Simulation summary

SnGeSSe3, two-dimensional (2D) nanosheet
functional: HSE06
remark: doubtful
ionization energy: 6.32 eV

Cu2WS2Se2 [Cmm2], two-dimensional (2D) nanosheet, 2 layers
functional: HSE06
remark: doubtful
ionization energy: 6.24 eV

ordered Sn0.5Ge0.5O2 [I4_1md], (110) surface, 7.0 Å film
functional: HSE06@PBE
ionization energy: 9.26 eV

rutile GeO2 [P4_2/mnm], (001) surface, 8.7 Å film
functional: PBE+D3(BJ)
ionization energy: 7.01 eV

BaWO4 [I41/amd], (110) surface, 8.5 Å film
functional: HSE06@PBE
ionization energy: 8.25 eV

NaH [Fm-3m], (110) surface, 6.8 Å film
functional: HSE06
ionization energy: 4.94 eV

Na3SbS4 [I-43m], (001) surface, 17.8 Å film
functional: LAK
ionization energy: 6.62 eV

RbLiO [P63/mmc], (11-20) surface, 5.1 Å film
functional: PBE+D3(BJ)
ionization energy: 2.61 eV

InGaSTe [Pmn2_1], (100) surface, 8.2 Å film
functional: PBEsol
ionization energy: 5.41 eV

Al2B3P5 [Cm], (010) surface, 3.4 Å film
functional: HSE06@PBE
ionization energy: 6.11 eV

MoSSe [P-3m1], two-dimensional (2D) nanosheet, 1 layer
functional: r2SCAN
remark: doubtful
ionization energy: 6.22 eV

LiInAsCl [R3m], (11-20) surface, 4.2 Å film
functional: revPBE
ionization energy: 5.13 eV